Simulation summary

Q: What does LDA give for CoIrSb₂P₂ (space group Pc, no. 7) (remark: doubtful: it includes the strain energy of another functional's geometry)?
A: The mixing energy relative to IrSbP and CoSbP in the P21/c structure is 21.94 meV atom⁻¹.

Q: What does r2SCAN give for CoIr3Sb4P4 (space group P1)?
A: The mixing energy relative to IrSbP and CoSbP in the P21/c structure is 14.94 meV atom⁻¹.